r2SCAN predicts that Zn2Si2SbAs3 [C2] has an ε(0) of 13.5.
r2SCAN gives calcium monophosphide (CaP) [P-62m] an ε(0) of 11.8.